Simulation summary

| Compound | Space group | Functional | net magnetization [μB/atom] |
|---|---|---|---|
| tetragonal SnRuSr2O6 | I4/m | optB86b-vdW | 0.2 |